Computed values

| compound | symmetry | case | theory | remark | result |
|---|---|---|---|---|---|
| monoclinic molybdenum diarsenide (MoAs₂) | C2/m | (110)-oriented surface, 6.1 Å thin film | HSE06 hybrid DFT | doubtful: it includes the strain energy of another functional's geometry | γ_surf 1.3 J m⁻² |
| tetragonal Co₂AlSi | P4/mmm | - | DFT-LDA | doubtful: it includes the strain energy of another functional's geometry | ΔHf -0.7 eV per atom |